Calculated properties

We ran PBE on YSb (Immm) and found that its electronic density of states near the Fermi level (within about 0.4 eV) is 0.166 states/eV per atom, its intraband plasma frequency ωp (isotropic average) is 2.524 eV and its directionally averaged resistivity–mean free path product is 55.96 10⁻¹⁶ Ω m².
When tetragonal RuNiAl3 intermetallic (I4mm) is calculated with PBE, the electronic density of states near the Fermi level (within about 0.4 eV) is 0.282 states/eV per atom.
When Pb incorporated on the Ga sublattice (PbGa) (next to 3 P and 1 Sb) in rhombohedral In2Ga2PSb3 (R3m) (25% Pb) is calculated with PBEsol, the electronic density of states near the Fermi level (within about 0.4 eV) is 0.185 states/eV per atom.
We ran AM05 on tetragonal Si3C (P-4m2) (under +1.2% of biaxial strain in the (001) plane) and found that its electronic density of states near the Fermi level (within about 0.4 eV) is 0.136 states/eV per atom.
When orthorhombic zirconium silicide ZrSi2 (Fddd) is calculated with r2SCAN, the electronic density of states near the Fermi level (within about 0.4 eV) is 0.325 states/eV per atom.
When C incorporated on the N sublattice (CN) (site 3 of 3) in orthorhombic ordered Hf0.25Zr0.75N (Pmmm) (1 in 16) is calculated with PBE, the electronic density of states near the Fermi level (within about 0.4 eV) is 0.312 states/eV per atom.
We ran GFN1-xTB (tight binding) on Sb incorporated on the Nb sublattice (SbNb) (site 1 of 2) in orthorhombic niobium tungsten molybdenum sulfide Nb2WMoS8 (Pmm2) (1 in 8) and found that its electronic density of states near the Fermi level (within about 0.4 eV) is 0.547 states/eV per atom.
When zeta′-Au5Sn is calculated with LDA (remark: doubtful), the electronic density of states near the Fermi level (within about 0.4 eV) is 0.273 states/eV per atom.
We ran PBE+rVV10L on C incorporated on the As sublattice (CAs) (site 8 of 8) in monoclinic Sc3B5As8 (Pm) (1 in 16) and found that its electronic density of states near the Fermi level (within about 0.4 eV) is 0.319 states/eV per atom.
We ran r2SCAN on Ge incorporated on the Al sublattice (GeAl) in cubic copper gallium aluminum oxide CuGaAl4O8 (F-43m) (1 in 8) and found that its electronic density of states near the Fermi level (within about 0.4 eV) is 0.065 states/eV per atom.
We ran r2SCAN on a neutral vacancy on the N sublattice (VN) in hexagonal HfNbCN (P-6m2) (32-atom cell) and found that its electronic density of states near the Fermi level (within about 0.4 eV) is 0.242 states/eV per atom.
We ran r2SCAN on rhombohedral tantalum vanadium boride TaV2B6 (R-3m) and found that its electronic density of states near the Fermi level (within about 0.4 eV) is 0.403 states/eV per atom, its G_VRH is 235.8 GPa, its Young's modulus E in the Hill approximation is 560.0 GPa, its largest normal-mode wavenumber at the simulation cell's Brillouin-zone center is 917.8 cm-1, its VB2–TaB2 mixing energy (P6/mmm endmembers as reference) is 19.20 meV/atom and its Voigt-Reuss-Hill Poisson ratio ν_VRH is 0.187.